DFT results

## VTiTaSi3 in Imm2, No. 44
rev-vdW-DF2 results
DOS near EF (about ±0.2 eV): 0.719 states/eV per atom